DFT results

DFT (LDA) run on TiSeTe, 2D sheet finished: workfunction = 5.44 eV
DFT-PBEsol run on Mn₂La₂I (space group P-6m2, #187) finished: N(E) within ~0.2 eV of EF = 1.075 states/eV per atom